Compound & Space group & Functional & Result & experiment \\
\hline
monoclinic V$_{3}$TlO$_{8}$ & P2$_{1}$/m, monoclinic & DFT-r2SCAN & ρ 4.92 g cm⁻³; energy above the convex hull of competing phases -4 meV atom⁻¹; cohesion energy 5.57 eV per atom & - \\
cubic MgSe & Pa-3, cubic & r2SCAN+rVV10 & ρ 3.57 g cm⁻³; energy above the convex hull of competing phases 126 meV atom⁻¹; cohesion energy 3.61 eV per atom & MgSe (phase not stated): cohesive energy = 662 kJ/mol (heats of formation); MgSe (rock salt, Fm-3m): density = 4.21 g/cm³ \\
Li2NiO3 & Fddd & r2SCAN+U & ρ 4.25 g cm⁻³; energy above the convex hull of competing phases -43 meV atom⁻¹ & - \\
tetragonal Zr$_{3}$Si$_{2}$As$_{4}$ & P4/nmm, tetragonal & DFT-r2SCAN & ρ 6.27 g cm⁻³; energy above the convex hull of competing phases 64 meV atom⁻¹; cohesion energy 5.06 eV per atom; electronic density of states at the Fermi level N(E$_{F}$) 0.33 per eV per atom & - \\